DFT results

[DFT-HSE06] monoclinic zirconia (space group P2_1/c), F interstitial paired with a Ge substitutional on Zr (F_i–Ge_Zr), charge 0, spin 1/2, about C1 symmetry (remark: a lower, rearranged state exists): total fluorine spin population = 0.00 electrons, total germanium spin population = 0.00 electrons, total oxygen spin population = 1.04 electrons, total zirconium spin population = -0.04 electrons